Calculated properties

DFT-r2SCAN predicts that Ag2RuSbO6 in C2, No. 5 has a mass per unit volume of 6.51 g/cm3 and an E<sub>coh</sub> of 4.12 eV atom⁻¹.
r²SCAN+U+rVV10 gives Fe<sub>4</sub>O<sub>5</sub>Cl<sub>2</sub> in #71 a mass per unit volume of 3.71 g/cm3.
DFT-r2SCAN predicts that Y<sub>2</sub>PtGe<sub>6</sub> in #8 has a mass per unit volume of 7.33 g/cm3, a decomposition energy (negative if stable) of 84 meV per atom, an E<sub>coh</sub> of 4.71 eV atom⁻¹ and an electronic DOS g(E<sub>F</sub>) of 0.22 per eV per atom.
r²SCAN+rVV10 gives anhydrous lithium hydroxide (LiOH) in #1 a mass per unit volume of 1.74 g/cm3, a decomposition energy (negative if stable) of 40 meV per atom and an E<sub>coh</sub> of 3.90 eV atom⁻¹. In experiments on LiOH (P4/nmm), the density is 1.5 g/cm³ (298 K) and the cohesive energy is 1111.1 kJ/mol (standard enthalpy of atomisation at 298 K).
LAK predicts that ordered Na<sub>0.5</sub>Li<sub>2.5</sub>P in #123 has a mass per unit volume of 1.79 g/cm3.
r²SCAN+rVV10 gives NiHf<sub>2</sub>Te<sub>4</sub> in #8 a mass per unit volume of 7.72 g/cm3, a decomposition energy (negative if stable) of 7 meV per atom, an E<sub>coh</sub> of 4.90 eV atom⁻¹ and an electronic DOS g(E<sub>F</sub>) of 0.08 per eV per atom.
DFT-r2SCAN predicts that ThTc<sub>2</sub> in #194 has a mass per unit volume of 12.26 g/cm3, a decomposition energy (negative if stable) of -9 meV per atom, an E<sub>coh</sub> of 6.28 eV atom⁻¹ and an electronic DOS g(E<sub>F</sub>) of 0.72 per eV per atom.
r²SCAN+rVV10 predicts that KAg2BS3 in Pmmn has a mass per unit volume of 4.07 g/cm3, a decomposition energy (negative if stable) of 33 meV per atom and an E<sub>coh</sub> of 3.85 eV atom⁻¹.
DFT-PBEsol predicts that Sr2CoO4 in I4/mmm has a mass per unit volume of 5.72 g/cm3 and an electronic DOS g(E<sub>F</sub>) of 0.48 per eV per atom.
DFT-r2SCAN gives RbCo<sub>2</sub>F<sub>7</sub> in #127 a mass per unit volume of 3.96 g/cm3, a decomposition energy (negative if stable) of 27 meV per atom and an E<sub>coh</sub> of 3.99 eV atom⁻¹.
DFT-r2SCAN gives cubic perovskite strontium metagermanate a mass per unit volume of 6.29 g/cm3 and an E<sub>coh</sub> of 5.28 eV atom⁻¹. In experiments on SrGeO3 (triclinic, P-1), the density is 4.47 g/cm³ (direct density measurement).
r²SCAN+rVV10 gives RbKSn<sub>2</sub>I<sub>6</sub> in #146 a mass per unit volume of 4.16 g/cm3 and an E<sub>coh</sub> of 2.69 eV atom⁻¹.
DFT-r2SCAN gives Ti2TaZnC2 in P63/mmc a mass per unit volume of 7.86 g/cm3, a decomposition energy (negative if stable) of 31 meV per atom and an electronic DOS g(E<sub>F</sub>) of 0.44 per eV per atom.
DFT-r2SCAN predicts that GdRhBi in P63mc has a mass per unit volume of 11.14 g/cm3, a decomposition energy (negative if stable) of 44 meV per atom, an E<sub>coh</sub> of 4.67 eV atom⁻¹ and an electronic DOS g(E<sub>F</sub>) of 0.78 per eV per atom.
r²SCAN+rVV10 predicts that ordered PdI2.5Br0.5 in P-1 has a mass per unit volume of 6.24 g/cm3, a decomposition energy (negative if stable) of 19 meV per atom, an E<sub>coh</sub> of 2.42 eV atom⁻¹ and an electronic DOS g(E<sub>F</sub>) of 0.17 per eV per atom.
r²SCAN+rVV10 gives RbBaBi in P63/mmc a mass per unit volume of 5.77 g/cm3 and an E<sub>coh</sub> of 2.80 eV atom⁻¹.